DFT results

A15 V₃Au (space group Pm3̄n, no. 223), biaxially strained by +1.6% in the (110) plane, cell otherwise fixed / PET-MAD-S 1.6 (machine-learned potential) / energy relative to the unstrained cell: 8.521 meV/atom / mean in-plane stress, positive in tension: 5.850 GPa
beta-cristobalite SiO₂ (space group I4̄2d, no. 122), -0.8% (001) biaxial strain / r2SCAN / energy relative to the unstrained cell: 0.508 meV/atom / mean in-plane stress, positive in tension: -0.327 GPa